With an optimally tuned hybrid with spin-orbit coupling, we obtain for PdK₂S₂ (space group Immm, No. 71) a calculated bandgap energy of 2.88 eV. With DFT (r2SCAN), we obtain for RhNiCr (space group P2/m, No. 10) a calculated density of 9.40 g cm⁻³, a cohesive energy of 4.55 eV per atom and a DOS at the Fermi level of 1.176 per eV per atom. With DFT (r2SCAN), we obtain for ReMnSi (space group P-3m1) a V/N of 13.0 Å³ per atom. Calculations on K2LiSb (space group Cmcm) with an optimally tuned hybrid (PBE-based) yield a tuned fraction of short-range exact exchange of 42.5 % and a spread of the WF selected for tuning of 4.14 Å².